Simulation summary

When CuBiO2 (space group Immm) (-0.75% biaxial strain in the (010) plane) is calculated with HSE06, the calculated band gap is 1.6 eV. We ran SevenNet-0 (machine-learned potential) on HfZrGe₂O₈ (space group I4̄) ((001) plane strained biaxially by +1.5%, remaining dimensions unchanged) and found that its energy relative to the unstrained cell is 7.652 meV/atom and its mean in-plane stress, positive in tension is 7.382 GPa.